First-principles data

1. amorphous InGaZnO4 (cooled at 270 K/ps), hydroxyl's O at interstitial H (charge +1): LAK with a full core hole on r2SCAN geometries (remark: such values missed their lab check; a learned potential made the glass; some sites include a lasting rearrangement of the glass) site-averaged oxygen K-edge X-ray absorption centroid shift (36 sites, each referenced to the same atom without the defect) 0.91 eV, defect-induced shift of the O K-edge XAS centroid for the same atom (lowest of 36 sites) 0.34 eV, defect-induced shift of the O K-edge XAS centroid for the same atom (highest of 36 sites) 1.57 eV, standard deviation (1σ) of the O K-edge absorption centroid shift over 36 sites 0.28 eV, shift of the intensity-weighted mean energy of the oxygen K-edge absorption from the same atom's defect-free value, averaged across the 7 sites where the absorber is bound to 2 In and 1 Zn 0.87 eV, shift of the intensity-weighted mean energy of the oxygen K-edge absorption from the same atom's defect-free value, averaged across the 4 sites where the absorber is bound to 1 In and 1 Ga 1.11 eV